Simulation summary

As measured, Fe (phase not stated) has a saturation moment per atom of 2.22 μB (bulk crystalline). rMS-RPBEl predicts that Fe (Fm$\bar{3}$m, No. 225) (remark: doubtful) has a total magnetic moment per atom of 2.74 μ_B/atom.
LDA gives a ZrTiSn(100) slab (I4/mmm, No. 139) (film thickness 7.9 Å) a total magnetic moment per atom of 0.26 μ_B/atom.